Calculated properties

C on O's site next to Nb on Hf's site in monoclinic HfO2 (space group P21/c) (charge +2, at a 3-fold site of O, C1 symmetry, local vibrational mode: the only one, mainly a stretch of O-C) was studied in r2SCAN, where its kinetic energy distribution (KED) fraction for the C atom in the defect equals 0.62 and its mode kinetic energy fraction on O at 1.42 Å from the defect's C equals 0.33.

Within r2SCAN, a vacancy of Si next to interstitial H in β-Si3N4 (space group P63/m) (charge -3, Cs symmetry, local vibrational mode: the highest of 2 found about its light atoms, mainly a stretch of N-H) is found to have a kinetic energy distribution (KED) fraction for the H atom in the defect of 0.93, a mode kinetic energy fraction on N at 1.03 Å from the defect's H of 0.07 and an angle between the c axis and the displacement of the defect H atom of 90 degrees.

A pair made of a B substitutional on Ga and a Zn substitutional on Ga (B_Ga–Zn_Ga) in hexagonal gallium nitride (charge -1, C1 symmetry, local vibrational mode: the 6th highest of 8, in a phonon gap) was studied in r2SCAN, where its kinetic energy distribution (KED) fraction for the B atom in the defect equals 0.21, its mode kinetic energy fraction on N at 1.68 Å from the defect's B equals 0.17, its mode kinetic energy fraction on N at 1.60 Å from the defect's B equals 0.15, its mode kinetic energy fraction on N at 1.67 Å from the defect's B equals 0.14, its mode kinetic energy fraction on N at 1.70 Å from the defect's B equals 0.11 and its angle between the c axis and the displacement of the defect B atom equals 77 degrees.

Within r2SCAN, a pair made of a substitutional C impurity and interstitial H (C_Si–Hᵢ) in diamond cubic silicon (charge 0, C3v symmetry, local vibrational mode: the highest of 4, mainly a stretch of C-H) is found to have a kinetic energy distribution (KED) fraction for the H atom in the defect of 0.93, a kinetic energy distribution (KED) fraction for the C atom in the defect of 0.07 and an angle of the mode eigenvector to a ⟨111⟩ axis at the defect's hydrogen atom of 0 degrees.

Within r2SCAN, a pair made of an As substitutional on Si and a B substitutional on Si (As_Si–B_Si) in alpha-quartz silica (space group P3₂21) (charge 0, C1 symmetry, local vibrational mode: the 3rd highest of 3, in a phonon gap) (remark: the structure may be metastable in r2SCAN) is found to have a kinetic energy distribution (KED) fraction for the B atom in the defect of 0.33, a modal KE fraction (nearby Si, higher value of 2) of 0.22, a fractional contribution to the mode's kinetic energy from the larger contributor of 2 oxygen atoms 1.42 Å from the defect's boron of 0.14, a fraction of the mode's kinetic energy on a nearby Si atom (smaller contribution of 2 such atoms) of 0.13, a KE(O)/KE(mode) for O at 1.42 Å from defect B (lower ratio of 2 such atoms) of 0.07 and a mode kinetic energy fraction on O at 1.73 Å from the defect's B of 0.02.

Within r2SCAN, a pair made of C on the Si site and C on the Si site (C_Si–C_Si) in 4H-silicon carbide (space group P6₃mc) (4H polytype, charge +2, C1 symmetry, local vibrational mode: the 4th highest of 4 found about its light atoms, mostly of atoms other than the defect's C and C, in a phonon gap) (remark: the structure may be metastable in r2SCAN; the structure changed as it relaxed; further local modes may be missing) is found to have a fraction of the mode's kinetic energy on one C atom 1.84 Å from the defect C atom of 0.44, a fraction of the mode's kinetic energy on one C atom 1.62 Å from the defect C atom of 0.14, a fraction of the mode's kinetic energy on one C atom 1.63 Å from the defect C atom of 0.05 and a fraction of the mode's kinetic energy on one C atom 1.50 Å from the defect C atom of 0.03.

A pair made of an Al substitutional on Zn and a N substitutional on O (Al_Zn–N_O) in B4 zinc oxide (charge 0, Cs symmetry, local vibrational mode: the 9th highest of 9, in a phonon gap) was studied in r2SCAN, where its kinetic energy distribution (KED) fraction for the Al atom in the defect equals 0.30, its fractional contribution to the mode's kinetic energy from the largest contributor of 3 oxygen atoms 1.81 Å from the defect's aluminum equals 0.16, its proportion of the vibrational mode's kinetic energy carried by an O neighbour 1.81 Å away from the Al of the defect (2nd greatest share of 3 such neighbours) equals 0.11, its mode kinetic energy fraction on O at 1.81 Å from the defect Al atom (3rd highest value among 3 such neighbors) equals 0.09, its kinetic energy fraction of the mode localized on a Zn atom near the defect equals 0.08 and its angle between the c axis and the displacement of the defect Al atom equals 18 degrees.